{"formula": "Cu (copper)", "sg": "#225", "case": "Zn impurity on the (111) surface, Zn_Cu substitution in the A-step edge row, unreconstructed (557) vicinal with 12.4 Å wide terraces, 1 Zn per 7.6 Å of step", "xc": "PBEsol", "Δz above the unrelaxed step-edge atoms [Å]": -0.06, "lateral distance from the unrelaxed step edge (positive towards the lower terrace) [Å]": -0.08, "nearest Zn–Cu separation [Å]": 2.50}
{"formula": "Ru", "sg": "P63/mmc", "case": "adsorbed atomic Br on the (0001) surface, unreconstructed, with the B step (close-packed, with a triangular microfacet), on the vicinal (01-19) surface with terraces 10.5 Å wide on average, between A and B steps in turn, one Br per 8.1 Å of step, with Br at the step, bonded to 2 Ru of the step's edge, 1 Ru of the step's foot and 2 Ru of the terrace", "xc": "PBEsol", "Δz above the unrelaxed step-edge atoms [Å]": 0.21, "lateral distance from the unrelaxed step edge (positive towards the lower terrace) [Å]": 2.13, "nearest Br–Ru separation [Å]": 2.66}
{"formula": "Ir (iridium)", "sg": "#225", "case": "Sn impurity on the (111) surface, Sn substituting for an edge Ir atom of the close-packed B-type step (triangular microfacet) on unreconstructed vicinal (332), terrace width 12.5 Å, one Sn per 8.1 Å of step", "xc": "PBEsol", "Δz above the unrelaxed step-edge atoms [Å]": 0.21, "lateral distance from the unrelaxed step edge (positive towards the lower terrace) [Å]": 0.01, "nearest Sn–Ir separation [Å]": 2.79}
{"formula": "Al (aluminum)", "sg": "#225", "case": "atomic oxygen adsorbed on the (111) surface, step-bound O* with 2 edge-row and 1 foot-row Al as bonded neighbors, 1 O* per 8.5 Å of close-packed B step (triangular microfacet), unreconstructed vicinal (332), 13.1 Å terraces", "xc": "PBEsol", "Δz above the unrelaxed step-edge atoms [Å]": -0.16, "lateral distance from the unrelaxed step edge (positive towards the lower terrace) [Å]": 0.74, "nearest O–Al separation [Å]": 1.83}
{"formula": "Rh (rhodium)", "sg": "#225", "case": "Mo impurity on the (111) surface, vicinal (332) face without reconstruction, 12.3 Å terraces separated by close-packed B ledges (triangular microfacets), one Mo solute per 8.0 Å of ledge, replacing an outermost-layer Rh atom at the foot of the ledge", "xc": "PBEsol", "Δz above the unrelaxed step-edge atoms [Å]": -2.10, "lateral distance from the unrelaxed step edge (positive towards the lower terrace) [Å]": 0.79, "nearest Mo–Rh separation [Å]": 2.56}